Task: estimate the rev-vdW-DF2 result for the reaction CoCl2* + SiCl3* → CoCl* + SiCl4* on Co/Si-terminated CoSi(100) (remark: this method missed its lab check; the top lies below the separated reactants or products).
Answer: E_TS − E_IS, with the reactants adsorbed separately as the initial state 1.27 eV

Q: What does PBE0-D3(BJ)//ωB97X-D3(BJ) give for the gas-phase dissociative ionization e⁻ + Si(O)MeF → SiOF⁺ + CH3 + 2 e⁻ (remark: not checked against measurements)?
A: The 0 K thermochemical limit for the reaction is 13.92 eV.

Task: estimate the PBEsol on rescaled r2SCAN geometries result for an extra H atom in amorphous Ti60Ni40 (in one cell, at the highest saddle of the easiest endless path, with nearby atoms Ni 1.62, Ti 1.91, Ti 1.95, Ti 2.05 Å away, without zero-point energy) (remark: the same calculation in r2SCAN missed its lab check on diffusion barriers; for H in metallic glasses such barriers are mostly above the measured ones; a learned potential made the glass).
Answer: permeability activation energy E_Φ per atom referenced to H2(g) -0.36 eV and diffusion activation energy E_D 0.56 eV

Q: What does DD-PBE0 on HSE06 geometries give for C on O's site in monoclinic ZrO2 in P21/c (charge -1, spin 1/2, on the O site with 4 Zr at a mean 2.21 Å, about C1 symmetry) (remark: this charge is never the stable one)?
A: The summed spin population Σρ(C) is 0.69 electrons, the summed spin population Σρ(O) is 0.18 electrons and the summed spin population Σρ(Zr) is 0.13 electrons.

Q: What does DD-r2SCAN give for Al(Si) in 4H-SiC in P63mc, hexagonal (in its lowest form at each charge) (remark: not checked against measurements)?
A: The minimum principal component of the elastic dipole tensor for q = 0 (positive = expansive) is -0.3 eV, the second-largest principal component of the elastic dipole tensor for charge state 0 (positive if the defect expands the lattice) is 8.0 eV and the P_1 in the 0 charge state (elastic dipole principal values ordered P_1 ≥ P_2 ≥ P_3, positive for dilatation of the crystal) is 8.0 eV.

Q: What does r2SCAN+rVV10 give for a free-standing (011) slab of polar orthorhombic (Pca21) Hf0.5Zr0.5O2 with 8 cation layers (polar axis c, Hf and Zr in alternate planes, in-plane lattice relaxed, with areas as cut, bare, faces named by its polarization as cut) (remark: not checked against measurements; the film left that phase as it relaxed, and what it became depends on the search)?
A: The mean cation–O bond length for 3-coordinate O on the negatively polarized surface is 2.13 angstrom and the Bader charge averaged over O atoms bound to 3 cations on the face with negative polarization charge is -1.31 e.

Q: What does a mean-field microkinetic model on optB88-vdW//rev-vdW-DF2 (worse than guessing on published processes) give for Ru thermal ALD process Ru(CO)5/O2/NH3 on Ru(0001) (doses: 10 Pa for 2 s then 100 Pa for 10 s then 100 Pa for 10 s, with 5 s purges) (remark: this model missed its lab check; the model has no sink for the precursor's carbon, so any that stays limits growth; unlimited, CVD-like growth from an endless supply of gas, with solid C favoured)?
A: The net Ru growth per cycle at 200 °C is 5600 atoms/nm², the net Ru growth per cycle at 300 °C is 140000 atoms/nm² and the net Ru growth per cycle at 400 °C is 130000 atoms/nm².

Task: estimate the r2SCAN-D4//ωB97X-D3(BJ) result for the gas-phase ion-pair formation e⁻ + TeCl(NMe2) → Te(NMe2)⁺ + Cl⁻ + e⁻ (remark: not checked against measurements).
Answer: 0 K thermochemical limit for the reaction 6.61 eV

Q: What does r2SCAN meta-GGA give for a free-standing 0.8 nm thick (100) film of CuAl2 in I4/mcm (8 atomic layers, both faces Al-terminated and cut 1.09 Å above the next Al layer)?
A: The optimized spacing between layers 1 and 2, counted from the top surface is 0.791 angstrom, the optimized spacing between layers 2 and 3, counted from the top surface is 1.130 angstrom and the optimized spacing between layers 3 and 4, counted from the top surface is 0.830 angstrom.

Task: estimate the a collision-limit estimate on PBE0-D3(BJ) result for the gas-phase reaction SeH(tBu) → SeH + tBu (remark: not checked against measurements).
Answer: upper limit of log10 k∞ (k∞ in s⁻¹) at 200 °C -7.9, upper limit of log10 k∞ (k∞ in s⁻¹) at 300 °C -3.4 and upper limit of log10 k∞ (k∞ in s⁻¹) at 400 °C -0.2

Q: What does rev-vdW-DF2 give for the band of the symmetric Mo-O stretch of O bonded to Mo (one mode per cell) at the reacting site after the step N-H* + MoO2Cl2 → N-MoO2Cl* + HCl on Si(100)-(2×1):H,NH2 (one of each per dimer, NH2 at the same end of every dimer in a row) (1.2 nm² cell) (remark: not checked against measurements; the product may have lower forms)?
A: The infrared band strength per cell for out-of-plane polarisation is 1.3 km/mol.

Q: What does DLPNO-CCSD(T)/CBS//B3LYP-D4 plus ωB97M-V/SMD solvation give for Si–H bond cleavage in SiH(SiH3)2-H (Si cluster model) by H2O in aqueous solution (2 further explicit waters, in pure water, direct path with no adduct) (remark: this method missed its lab check)?
A: The relative Gibbs energy of the pre-reactive complex (25 °C, separated reactants as zero) is 28.7 kJ/mol, the Gibbs energy of activation Δ‡G from separated reactants (silicon–oxygen bond formation, silicon–hydrogen bond cleavage and 3 hydrogen transfers, T = 25 °C) is 159.7 kJ/mol and the ΔG of the product complex vs. separated reactants (25 °C) is -22.7 kJ/mol.